Simulation summary

compound	symmetry	system	method	density of states within about 0.4 eV of the Fermi level [states/eV per atom]
Cu11Sb3	Pm	neutral Sb vacancy (V(Sb)) (site 1 of 3), 28-atom cell	r²SCAN-L	0.285
CaRh2GeP	I4mm	neutral P-on-Ge antisite defect (P(Ge)), 25-atom cell	vdW-DF-cx	0.529